First-principles data

[rev-vdW-DF2] reaction Al(N(CH3)2)2(acac)* → Al(N(CH3)2)(acac)* + N(CH3)2* on Al-terminated NiAl(100), acac: acetylacetonate: Al-N distance in the transition state (breaking bond) = 3.31 Å, magnitude of the transition state's imaginary frequency (rigid slab) = 96 cm-1, net Bader charge on the adsorbate in the transition state = -2.51 e, zero-point correction to the forward barrier = -0.04 eV